Calculated properties

Crystal	Space group	System	Theory	Calculated electronic band gap [eV]	experimental value
BN	F4̄3m	-	DFT-PBE	4.5	band gap 6.4 eV (cubic)
NbBiSe₄	-	2D form, -1.5% in-plane uniaxial strain perpendicular to the shortest lattice vector	DFT-PBE	0.0	-
ScYSi₂O₇	C2	biaxial ε_∥ = +2%, (001) plane	DFT-PBEsol	4.4	-
cubic SnCd₂O₄	-	-	HSE06@PBE	1.5	-